Calculated properties

surface reaction CHCHCCHCHO_ads → CCHCCHCHO_ads + H_ads on single-crystal Ru(0001) by rev-vdW-DF2 (remark: not checked against measurements) → reaction energy at infinite separation of the adsorbed species -0.24 eV
reaction Mo((CH3)3CN)2Cl2* + Al(CH3)3* → Mo((CH3)3CN)2Cl* + Al(CH3)3Cl* on Mo(110) by rev-vdW-DF2 (remark: this method puts whole depositions too far uphill; a pose with a barely broken bond is lower) → reaction energy at infinite separation of the adsorbed species 1.04 eV
reaction W((CH3)3CN)(N(CH3)2)2* → W(N(CH3)2)2* + (CH3)3CN* on Si-terminated tetragonal WSi2(112) by rev-vdW-DF2 (remark: this method puts whole depositions too far uphill) → reaction energy at infinite separation of the adsorbed species -0.32 eV
otherwise H-covered Si(110), reaction Br* + H* → HBr(g) (recombinative desorption) at two top atoms that surface each other across a trough (Ge-Br and Ge-H), 1.25 nm² cell by HSE06-D3(BJ)//r2SCAN+rVV10 (remark: not checked against measurements) → reaction energy to the separated products 2.67 eV
Si(111), with one H on each top Si atom, etch step (*Si)2SiCl2 + Cl(g) → (*Si)SiCl3 + *Si• (Cl• breaking the Si-Si back bond; once the site has reacted with 1 HCl), 1.15 nm² cell by r2SCAN+rVV10 (remark: not checked against measurements; the path was followed in a higher electronic state; without the halogen atom's spin-orbit coupling) → reaction energy from the separated reactants to the product -1.78 eV
splitting of CHC(C)O* into co-products CCO* and CH* on the (211) face of rhodium by r2SCAN+rVV10//rev-vdW-DF2 (remark: not checked against measurements; the slab's lower magnetic state isn't used) → reaction energy at infinite separation of the adsorbed species -0.55 eV
amorphous SiO2 with 4.1 OH per nm², reaction O-SiH2(NEt2)* → O-SiH2(NHEt)* + CH2=CH2 (alkene elimination; following O-H* + SiH2(NEt2)2 → O-SiH2(NEt2)* + HNEt2; the grafted Si is bonded to one O of the surface), 1.45 nm² cell by ωB97M-V//r2SCAN+rVV10 with a CCSD(T) cluster correction (remark: not checked against measurements; one patch of a glass that a learned potential made) → reaction energy to the separated products 0.97 eV, ΔE(ads. products), pre-desorption reaction energy 0.83 eV, ΔE_des of the gaseous product 0.14 eV
reaction HiPr-amd* → iPr-amd* + H* on Al/Co-terminated CoAl(110), HiPr-amd: N,N'-diisopropylacetamidine, iPr-amd: N,N'-diisopropylacetamidinate by optB88-vdW//rev-vdW-DF2 (remark: not checked against measurements; the program warned about an electronic state) → reaction energy at infinite separation of the adsorbed species -0.63 eV
OSG (SiCOH) with one methyl group per three Si atoms (modeled as Si30C10O55H30), reaction Si-CH3 + H2 → Si-H + CH4 of one molecule with one Si-CH3 bond, attack on Si bonded to 3 O and 1 C, cleaving one typical 1.83 Å bond to C that carries 3 H and 1 Si, at 110°, 111° and 112° to that bond by r2SCAN+rVV10 (remark: this method missed its lab check on reaction energies; the glass is a bond-switching model) → E(reacted glass) + E(gas-phase by-product) − E(pristine glass) − E(gas-phase reactant) -0.03 eV
bond-breaking step that turns adsorbed Hf(NH3)Br4 into adsorbed Hf(NH3)Br3 plus bromine adatom on Hf/N-terminated HfN(100) by RPBE//rev-vdW-DF2 (remark: this method puts whole depositions too far uphill; the program warned about an electronic state) → reaction energy at infinite separation of the adsorbed species 0.33 eV
NH3* + O* → NH2* + OH* on the Si-terminated C49-TiSi2(021) surface (lattice parameters a < c < b) by r2SCAN+rVV10//rev-vdW-DF2 (remark: not checked against measurements) → reaction energy at infinite separation of the adsorbed species -0.89 eV
the reaction Al(dmap)(CH3)2* → Al(dmap)(CH3)* + CH3* on Cu(111), dmap: 1-dimethylamino-2-propoxide by RPBE//rev-vdW-DF2 (remark: this method puts whole depositions too far uphill) → reaction energy at infinite separation of the adsorbed species 0.33 eV
the reaction CHCCHC* + O* → CCHCC* + OH* on Ir(211) by rev-vdW-DF2 (remark: not checked against measurements) → reaction energy at infinite separation of the adsorbed species 0.42 eV
AlBr_ads + H_ads → Al_ads + HBr_ads on the (110) surface of tungsten by optB88-vdW//rev-vdW-DF2 (remark: this method puts whole depositions too far uphill) → reaction energy at infinite separation of the adsorbed species 2.17 eV